Computed values

compound & case & method & remark & optical charge-transition level (+1 → 0) above E$_{V}$ of m-HfO$_{2}$ [eV] & Franck-Condon relaxation energy in charge state 0 after the vertical transition from +1 [eV] & mass-weighted structural difference between the equilibrium geometries in charge states +1 and 0 [amu^½ Å] \\
\hline
interstitial O near the monoclinic HfO$_{2}$(001)/amorphous SiO$_{2}$ interface & 0.1 Å deep in monoclinic HfO$_{2}$ as measured from interface 1, binding 1 O when charged +2 and 2 Si when charged -2 & HSE06 & one site in one model; a metastable level; includes a wider rearrangement of the stack; the defect moves or rebonds away from this site; not converged with the cell's size; its depth differs with its charge; this method missed its lab check; includes rebonding & 5.29 & 3.92 & 27.1 \\